[r2SCAN meta-GGA] K2(HCO3)F·H2O (P21/m, monoclinic): one-dimensional rms displacement of K atoms at 0 K = 0.065 Å, one-dimensional rms displacement of H atoms at 0 K = 0.133 Å, one-dimensional rms displacement of C atoms at 0 K = 0.063 Å, one-dimensional rms displacement of O atoms at 0 K = 0.078 Å, one-dimensional rms displacement of F atoms at 0 K = 0.075 Å